Simulation summary

[DFT-PBEsol] IrAgCuAl9 in P4mm, +0.75% biaxial strain in the (001) plane (remark: doubtful): strain-induced change in total energy = 0.725 meV atom⁻¹
[DFT-PBEsol] Ni4PdCuSn2 intermetallic in R-3m: atomic volume = 13 Å3/atom
[DFT-PBEsol] tantalum vanadium oxide Ta3VO10 in Pm, +1.5% biaxial strain in (100), no Poisson relaxation: mean nearest-neighbour (NN) spacing = 1.864 Å, first-shell Ta bond distance (max.) = 2.287 Å
[DFT-PBEsol] niobium zirconium nitride Nb5ZrN6 in P-3m1 (remark: doubtful: it includes the strain energy of another functional's geometry): formation enthalpy = -1.4 eV/atom
[DFT-PBE] tin silicide SnSi7 in P-43m (remark: doubtful: the gap is so narrow that the bands may be inverted): hole effective mass mh* harmonically averaged over directions = 0.208 m_e
[DFT (LDA)] spinel Co2SiO4, -3% (001) biaxial strain: magnetic moment = 0.9 μ_B/atom
[GFN1-xTB (tight binding)] NbWS3Se in C2/m, +0.75% (100) biaxial strain (remark: doubtful: the cells may differ in a second way, such as a distortion that only some of them made, so their differences needn't come from the stated change): atomic volume = 17 Å3/atom
[DFT-PBEsol] ZnSiN2 in P-6m2: atomic volume = 10 Å3/atom